| compound | space group | case | method | remark | result |
|---|---|---|---|---|---|
| InPbGaF6 | P312 | - | SCAN+rVV10 | doubtful: it includes the strain energy of another functional's geometry | enthalpy of formation -2.46 eV per atom |
| hexagonal CoNi₃ | P6̄m2 | (0001) plane strained biaxially by +1% | LDA | doubtful: the average over energy may be far from the value at the Fermi level itself, and can even change the other way | density of states within about 0.2 eV of the Fermi energy 1.387 states/eV per atom |
| monoclinic In₅BP₆ | C2/m | - | AM05 | - | cell volume per atom 19.4 Å³/atom |
| C7H7NO3S | P-1 | - | evGW0@r2SCAN | - | theoretical smallest valence-to-conduction band gap at the same k-point 5.054 eV |
| orthorhombic C₃Si | Pmma | (001) plane strained biaxially by +4.5% | Tersoff (force field) | doubtful: it relaxed to a cell whose proportions differ from the given one's by over 8% | E_strained − E_unstrained 210.6 meV/atom; average in-plane stress (σxx + σyy)/2 (tensile > 0) 50.68 GPa |
| triclinic Cr₂TaNb₂N₅ | P1 | - | PET-OMat-S (machine-learned potential) | - | cell volume per atom 10.1 Å³/atom |
| tetragonal Nb₂CoIrNi₈ | P4̄m2 | ε_[100] = -0.8%, uniaxial | optPBE-vdW | - | theoretical band-gap energy 0.00 eV |
| orthorhombic Zn₃HgS₃Se | Amm2 | - | PBEsol | - | K0 70 GPa |
| orthorhombic Hf₂Pt₃Ni₃ | Pmmm | - | optB88-vdW | - | density of states within about 0.2 eV of the Fermi energy 0.255 states/eV per atom |
| cubic perovskite CsCdF3 | Pm-3m | - | PBEsol | - | conduction-band effective mass 0.40 m_0 |
| rhombohedral Ni₂CrTaO₆ | R3 | - | HSE06 | doubtful: it includes the strain energy of another functional's geometry | enthalpy of formation -2.20 eV per atom |
| monoclinic BaAl₂ZrO₆ | P2₁/c | (001)-plane biaxial strain: +2.4%, cell clamped out of plane | PBEsol | doubtful | hole eff. mass (directional harmonic avg.) 1.721 m_0 |
| tetragonal Ga₂Se₂Te | I4₁md | (001) plane strained biaxially by -1.5% | HSE06 | doubtful | conduction-band effective mass 0.37 m_0 |
| cubic BaSrScFeO₆ | F4̄3m | cell parameters taken from BaSrScTiO₆ | HSE06 | - | K0 113 GPa |
| trigonal MgLaNi₂P₂ | P3̄m1 | - | r²SCAN | - | density of states within about 0.2 eV of the Fermi energy 0.473 states/eV per atom; G_Hill 56.33 GPa; Young's modulus (Voigt–Reuss–Hill average) 145.1 GPa; C11 238.0 GPa; C12 75.73 GPa; C13 90.41 GPa |
| orthorhombic Ga₆AsP₅ | C222 | +1.6% strain along the [010] axis, no transverse cell relaxation | GFN1-xTB (tight binding) | - | E_strained − E_unstrained 1.829 meV/atom; uniaxial normal stress (compression negative) 1.604 GPa |
| hexagonal TaNiGe | P6̄2m | - | LDA | - | density of states within about 0.2 eV of the Fermi energy 0.736 states/eV per atom; ΔE (vs. Pnma phase) 84.87 meV/atom |
| Fe5RhPt2 | P3m1 | - | TM | - | magnetic moment 1.88 μ_B/atom |
| monoclinic Co₂Al₃Ni₃ | Pm | - | PET-OMat-S (machine-learned potential) | - | lowest zone-center optical phonon frequency (negative if imaginary) 114.6 1/cm |
| SrCaZr3O8 | Cm | - | LDA | - | conduction-band effective mass 1.13 m_0 |
| cubic VGaF₃ | Pm3̄m | (001) plane strained biaxially by -1% | PBEsol | - | theoretical band-gap energy 0.00 eV |
| cubic MgIn₃ | Pm3̄m | - | HSE06 | - | cell volume per atom 24.3 Å³/atom |
| orthorhombic C₅H₃Br₂N | Fmm2 | - | DD-PBE0 | - | theoretical smallest valence-to-conduction band gap at the same k-point 6.191 eV |
| triclinic C₁₀H₆S₂ | P1̄ | 1.5 GPa | rVV10 | - | conduction-band effective mass 1.30 m_0 |